Computed values

Hf-substituted perovskite BaTiO₃ (4 Hf on Ti sites per 8 formula units), one quasi-random cell, stress-free, space group Cc, pseudocubic axes a ≤ b ≤ c, single domain at 0 K and fixed strain by LDA (remark: the same calculation in r2SCAN+rVV10 missed its lab check; the cell is polar, so this may be a frozen ferroelectric's response) => large-signal permittivity along c over ±1 MV/cm 57.5, induced polarization at 1 MV/cm in the stiffer direction along the c axis 4.70 μC cm⁻², stored energy density at 1 MV/cm along c (stiffer field polarity) 2.26 J/cm³, field-induced polarisation along c at 1 MV/cm, softer sense 5.30 μC cm⁻², c-axis energy storage density (ESD) at 1 MV/cm for the softer polarity 2.64 J/cm³
a (100) superlattice of rutile TiO2 and SnO2, 5 and 1 cation planes in turn, stress-free by LDA (remark: not checked against measurements; the rutile cell can't hold a distortion that may lower it) => total energy minus that of 0.833 rutile TiO₂ and 0.167 rutile SnO₂ combined 40.4 meV per formula unit
Ni segregant at the N-terminated Cu(111)/WC-type TaN(0001) coincidence interface, solute on the most open Cu site, one per 0.66 nm², 4:3 cell match, 30° rotation, TaN strain -0.6% and -0.6% by r²SCAN (remark: not checked against measurements; an idealized interface, with no sites tried inside the TaN) => energy of the segregated solute minus that of the solute on a substitutional site in bulk Cu 0.02 eV
atomic N adsorbed on Co/Si-terminated CoSi(100) precovered with 9.4 SiCl per nm², 1.17 nm² cell by rev-vdW-DF2 => q_ads (Bader) -1.87 e, ΔΦ (after minus before adsorption) -0.01 eV, highest adsorbate normal-mode frequency (harmonic approximation) 673 1/cm
OH-terminated α-cristobalite SiO₂(101) bearing 4.9 single Si–OH groups per square nanometer, O atom (in C2H7O2Si; bonded to H and O; accepting an H bond from O, donating an H bond to O) of the adsorbed product of the step O-SiMe2(NMe2)* + H2O2 → O-SiMe2(OOH)* + HNMe2 (earlier: SiMe2(NMe2)2 binds at O-H and loses NMe2 as HNMe2), surface coverage 0.61 nm⁻² by r²SCAN ΔSCF on r²SCAN+rVV10 geometries (remark: its lab check passed, but had no case like this; the product may have lower forms) => O 1s CLS in the initial-state approximation, relative to the substrate peak 1.36 eV
a Ge vacancy near the interface of pseudomorphic Si0.5Ge0.5 on Si(001), 4.9 Å into the Si0.5Ge0.5 from interface 1, at a site bonded to 2 Ge + 2 Si by r²SCAN (remark: one site in one model; shallow levels aren't counted) => stable charge state q at EF = EV (Si₀.₅Ge₀.₅) 0.00 e, favored charge state under n-type-limit conditions, EF = EC of Si₀.₅Ge₀.₅ -2 e
surface-hydroxylated m-HfO₂(001) (7.6 OH_br/nm²), Cl atom (in Cl4Ta; bonded to Ta; accepting an H bond from O) of the adsorbed product of the step O-H* + TaCl5 → O-TaCl4* + HCl, surface coverage 0.95 nm⁻² by HSE06 ΔSCF on r²SCAN+rVV10 geometries (remark: its lab check passed, but had no case like this; the product may have lower forms) => Cl 2p3/2 XPS peak position on a binding-energy scale zeroed at the adsorbate-free surface's vacuum level and calibrated with one measured line 203.27 eV
amorphous Si₃N₄ film surface with NH₂ and NH site densities of 4.3 and 4.3 nm⁻², respectively, MoCl5 adsorbed on a full inhibitor layer of acetylacetone (enol) (bound by Hacac + NH2* → C5H7O2* + NH3; 3.4 per nm²), less one molecule per cell,, surface cell area 1.16 nm² by transition-state theory on HSE06-D3(BJ)//r²SCAN+rVV10 (remark: not checked against measurements; one patch of a glass that a learned potential made; the slab has a lower form; with estimated vibrations) => Arrhenius activation energy of molecular desorption at 400 °C 1.37 eV, base-10 logarithm of the rate constant for desorption of the intact molecule in s⁻¹ at 250 °C 5.9, base-10 logarithm of the rate constant for desorption of the intact molecule in s⁻¹ at 400 °C 8.8, base-10 logarithm of the rate constant for desorption of the intact molecule in s⁻¹ at 550 °C 10.7
amorphous In-Ga-Zn oxide (In:Ga:Zn = 3:1:2), O atom (bonded to 2 In and 2 Zn; 3.40 Å from the defect) at an O vacancy (charge 0; the missing O was bonded to 2 In and 1 Ga; nearest metals In at 1.7 Å, In at 2.3 Å, Ga at 2.4 Å, Ga at 3.1 Å and Zn at 3.5 Å) by r²SCAN (remark: not checked against measurements; a learned potential made the glass; it may ionize in a larger cell; with the core hole its sign may differ) => initial-state contribution to the O 1s binding energy shift from the average over O atoms in the defect-free film -0.24 eV, initial-state O 1s core-level shift (CLS) from the same atom's binding energy in the pristine structure -0.23 eV
Cd adatom on free-standing 1H-WSe₂ monolayer with a W monovacancy, at the site where it settles coming from above by r²SCAN+rVV10 => atoms-in-molecules (AIM) charge on Cd 0.81 e, Hirshfeld magnetic moment of Cd 0.05 μB, total magnetic moment 2 μB, nearest-neighbor Cd–Se distance 2.71 Å
gas-phase dissociation BCl3(thf) → BCl2(thf) + Cl, thf: tetrahydrofuran by PBE0-D3(BJ)//ωB97X-D3(BJ) (remark: not checked against measurements) => bond cleavage energy at 0 K 4.89 eV
gas-phase dissociation Si(OH)2(OEt) → Si(OH)(OEt) + OH by PBE0-D3(BJ)//ωB97X-D3(BJ) (remark: not checked against measurements) => bond cleavage energy at 0 K 3.43 eV
disordered RuO2 layer on Ru(0001), with 3.8 OH per nm² (a model of ruthenium's native oxide), inhibitor layer of (dimethylamino)trimethylsilane (bound by SiMe3(NMe2) + H* → SiC3H9* + C2H7N), 1.57 nm² cell by RPBE//r²SCAN+rVV10 (remark: r2SCAN+rVV10 missed its lab check on layers' densities and losses; its electronic state is in doubt; one patch of a glass that a learned potential made) => saturation coverage, until sites run out or further molecules gain over 0.7 eV less than the first 2.5 molecules per nm²
4H-CSi [P6₃mc, #186], Al-on-C substitution, 4H polytype, hexagonal carbon site, q = +1, 2 unpaired spins, without phonon-carrier scattering, defect density 1e20 cm⁻³ by HSE06 (partly with r²SCAN force constants) + T-matrix and Boltzmann transport (remark: the same calculation in r2SCAN missed its lab check on dopants that give free carriers; the defect's scattering is probably a little low; leaves out scattering by the defect's spin or reorientation; from a small supercell, whose images affect the defect strongly) => average inverse phonon lifetime due to defects at 2 THz 0.83 ns⁻¹, average inverse phonon lifetime due to defects at 3 THz 5.5 ns⁻¹, average inverse phonon lifetime due to defects at 4 THz 46 ns⁻¹, average inverse phonon lifetime due to defects at 6 THz 230 ns⁻¹, average inverse phonon lifetime due to defects at 8 THz 220 ns⁻¹, average inverse phonon lifetime due to defects at 12 THz 140 ns⁻¹
Si(111), with one Cl on each top Si atom, etch step (*Si)3SiCl + HF(g) → (*Si)2SiClF + *SiH (HF breaking the Si-Si back bond), 1.15 nm² cell by transition-state theory on r²SCAN+rVV10 (remark: this method missed its lab check on barriers; a higher saddle may lie on the way; other bonds change too) => log10 r (r in s⁻¹ per free site) from the gas phase at 1 Torr, 25 °C -31.0, log10 r (r in s⁻¹ per free site) from the gas phase at 1 Torr, 250 °C -16.6, log10 r (r in s⁻¹ per free site) from the gas phase at 1 Torr, 600 °C -8.8, lg(k/s⁻¹) at 25 °C, reactant already adsorbed -25.2, lg(k/s⁻¹) at 250 °C, reactant already adsorbed -9.9
rock-salt CTa, F-on-C substitution by RPBE (remark: not checked against measurements) => one third of the trace of the isotropic elastic dipole tensor, Tr(P)/3 (positive if the defect expands the lattice) 11.6 eV